crystal & symmetry & system & method & result \\
\hline
S$_{6}$Te$_{2}$TiW$_{3}$ & P3m1, #156 & - & LDA & electronic density of states near the Fermi level (within about 0.4 eV) 0.174 states/eV per atom \\
Al$_{3}$Pd$_{2}$Ru & P4/mmm, #123 & - & LDA+SOC & electronic density of states near the Fermi level (within about 0.4 eV) 0.312 states/eV per atom \\
MoPd$_{10}$Ta & C2/m, #12 & - & LDA & electronic density of states near the Fermi level (within about 0.4 eV) 0.741 states/eV per atom \\
ordered Zr$_{0.5}$Ti$_{2.5}$Te$_{2}$ & Cmmm, #65 & - & optB88-vdW & electronic density of states near the Fermi level (within about 0.4 eV) 0.838 states/eV per atom \\
RhAs & Pnma & - & vdW-DF3-opt2 & electronic density of states near the Fermi level (within about 0.4 eV) 0.493 states/eV per atom \\
Al$_{5}$GaN$_{5}$P & P3m1, #156 & (0001) biaxial strain, ε$_{∥}$ = +3%, ε$_{⊥}$ = 0 & r²SCAN & electronic density of states near the Fermi level (within about 0.4 eV) 0.034 states/eV per atom; strain energy 23.43 meV atom⁻¹; average in-plane stress (tensile positive) 10.63 GPa \\
Cr$_{2}$FeIr$_{9}$ & P$\bar{3}$m1, #164 & - & PBEsol+SOC & electronic density of states near the Fermi level (within about 0.4 eV) 0.956 states/eV per atom; max. atomic spin moment m$_{s}$ 2.558 Bohr magnetons; largest orbital moment magnitude on any atom 0.120 Bohr magnetons \\
Al$_{2}$B$_{4}$PSb$_{5}$ & P3m1, #156 & - & r²SCAN & electronic density of states near the Fermi level (within about 0.4 eV) 0.116 states/eV per atom \\
Al$_{2}$CoNi$_{5}$ & I4/mmm, #139 & - & r²SCAN & electronic density of states near the Fermi level (within about 0.4 eV) 0.673 states/eV per atom; near-E$_{F}$ spin polarization -59.43 %; highest zone-center phonon frequency of the computed cell 367.8 cm-1; max. atomic spin moment m$_{s}$ 1.689 Bohr magnetons; formation energy referenced to the Pm$\bar{3}$m phases of Ni$_{3}$Al and Co$_{3}$Al 18.62 meV atom⁻¹ \\
Ag$_{4}$Pd$_{5}$ & I4/mmm, #139 & - & SG4 & electronic density of states near the Fermi level (within about 0.4 eV) 0.704 states/eV per atom \\
N$_{3}$VZr$_{2}$ & C2/m, #12 & - & AM05 & electronic density of states near the Fermi level (within about 0.4 eV) 0.507 states/eV per atom; near-E$_{F}$ spin polarization 24.47 %; max. atomic spin moment m$_{s}$ 1.275 Bohr magnetons \\
Ag$_{4}$La$_{3}$LuO$_{4}$ & I4mm, #107 & - & r²SCAN & electronic density of states near the Fermi level (within about 0.4 eV) 0.218 states/eV per atom \\